First-principles data

r²SCAN gives Ti$_4$Si$_2$CN (P-3m1) an E$_f$ of -1.1 eV per atom.
r²SCAN predicts that GdNi$_2$GeSi (I4mm) has a net spin moment of 0.0 μB/atom.
r²SCAN predicts that ordered Ba$_{0.5}$Sr$_{0.5}$AuIn (P-3m1) has a bulk modulus K of 42 GPa.
r²SCAN gives the U-Pd-Sn compound U$_2$Pd$_2$Sn (P4/mbm) a plasma frequency of 1.43 eV, an rms electron group velocity at E$_F$ of 1.28 ×10⁵ m/s, a product of resistivity and mean free path of 35.8 ×10⁻¹⁶ Ω m², a min. plasma freq. of 1.29 eV, a maximum plasma energy ħω_p of 1.66 eV and a resistivity × MFP along the best axis of 28.6 ×10⁻¹⁶ Ω m².
r²SCAN predicts that Sc$_3$Ru$_3$Ge$_2$P (P-62m) has an average imaginary part of the interband relative permittivity (800–2500 nm) of 11.
r²SCAN gives Y3MnGaS7 (P63) a K/G of 1.64, a longitudinal speed of sound of 5.25 km/s, a transverse acoustic velocity of 3.04 km/s, an average speed of sound of 3.38 km/s, a Θ$_D$ of 365 K and a κ$_L$,min of 0.83 W/(m K).
r²SCAN gives Na2Cd(SO4)2·2H2O (P21/c) an EFG V$_{zz}$ (S) of -1.21 ×10²¹ V/m², a S-site field-gradient asymmetry parameter of 0.55, a size of the S NMR quadrupolar coupling C$_Q$ of 2.04 MHz and a highest S NQR frequency of 1.07 MHz.
r²SCAN predicts that CaCuSi (calcium copper silicide) (P6$_3$/mmc) has a slope of ln(magnetic moment) vs. ln(volume) of -10.4 and a K of 63.1 GPa.
r²SCAN predicts that MgNb2Ir2 (P4/mbm) has a Nb-4d N(E$_F$) per eV per Nb atom of 0.91 and an Ir-5d N(E$_F$) per eV per Ir atom of 0.37.
r²SCAN gives the Er-Ni-In compound Er$_2$Ni$_2$In (P4/mbm) a cell volume per atom of 19 Å^3/atom.
r²SCAN predicts that K$_4$V$_2$O$_5$S$_2$ (C2/m) has a m$_h$* along b of 1.8 m_0 and a hole effective mass along a of 4.6 m_0.
r²SCAN predicts that Ca9Ge3N2 (P-3m1) has a Ge 4s orbital occupancy per atom of 1.7, a centroid of the occupied Ge 4s PDOS (E$_F$ = 0) of -7.13 eV, a Ge 4p orbital occupancy per atom of 4.3, a centroid of the occupied Ge 4p PDOS (E$_F$ = 0) of -0.80 eV, a N 2p orbital occupancy per atom of 4.9 and a centroid of the occupied N 2p PDOS (E$_F$ = 0) of -1.99 eV.
r2SCAN+rVV10 gives KNaVSe3 (C2/c) an energy above hull (E$_{hull}$) of 53 meV atom⁻¹, a cohesive energy E$_c$ of 3.64 eV per atom and a density of 3.60 g/cm3.
r²SCAN gives KPaWO6 (Imma) an energy above hull (E$_{hull}$) of 92 meV atom⁻¹, a cohesive energy E$_c$ of 6.45 eV per atom, a density of 5.76 g/cm3 and an energy of formation including the spin-orbit interaction of -2.875 eV per atom.
r²SCAN predicts that Ho$_2$Ni$_3$B$_6$ (holmium nickel boride) (Cmmm) has a stiffness coefficient c$_{44}$ of 155 GPa, a stiffness coefficient c$_{55}$ of 172 GPa and a stiffness coefficient c$_{66}$ of 148 GPa.
r²SCAN predicts that Dy$_3$Ir$_4$Ge$_{13}$ (dysprosium iridium germanide) (Pm-3n) has a Ge 4p orbital occupancy per atom of 2.6 and a centroid of the occupied Ge 4p PDOS (E$_F$ = 0) of -3.78 eV.
r²SCAN gives LiAlSnO4 (Imma) an electron effective mass along b of 0.34 m_0, an electron effective mass along c of 0.38 m_0 and a m$_e$* along a of 0.43 m_0.
r²SCAN predicts that HgB$_4$O$_6$F$_2$ (P-1) has an electron effective mass at 17° from the b axis of 0.67 m_0, an effective mass m$_n$* for electrons 7° away from [10−1] of 1.3 m_0 and a m$_e$* at 27° from the (100) plane normal of 1.8 m_0.
HSE06 gives aluminum monoselenide (R3m) a computed E$_g$ of 1.9 eV.
r²SCAN gives the Hf-Cu-In compound Hf$_2$CuIn (P4/mmm) a ρ × λ (worst axis) of 26.5 ×10⁻¹⁶ Ω m².
r²SCAN gives V$_3$W$_3$Ge$_2$ (vanadium tungsten germanide) (R32) an avg. Bader vol. (V) of 10.2 Å³, an avg. Bader vol. (W) of 17.1 Å³ and an avg. Bader vol. (Ge) of 15.9 Å³.
r²SCAN predicts that zirconium molybdate (P-3m1) has an E$_f$ of -2.5 eV per atom.
r²SCAN predicts that the Y-Pd-Zn-In compound Y$_2$Pd$_5$Zn$_2$In (P4/mbm) has a ħω_p (intraband, unscreened) of 3.90 eV, a minimum Drude plasma frequency over polarization directions of 3.09 eV, a lowest plasmon energy of 10.79 eV, a LSPR quality factor −ε′/ε″ (λ = 633 nm) of 0.49, a solar energy absorption of an opaque layer of 39 % and a visible light transmission (VLT) through a 10 nm film of 33 %.
r2SCAN shifted to the HSE06 gap gives Zn2(BO3)Cl (R-3c) a direct-transition absorption onset at α = 1 × 10⁴ cm⁻¹ of 5.63 eV, a computed absorption edge offset above E$_g$ of 0.19 eV, a direct-transition absorption onset at α = 10 × 10⁴ cm⁻¹ of 6.45 eV, an optical absorption coefficient for vertical transitions at a wavelength of 589 nm of 0.00 per μm and a limiting efficiency of a 0.5-micrometre-thick solar cell based on the direct absorption spectrum of 0.0 %.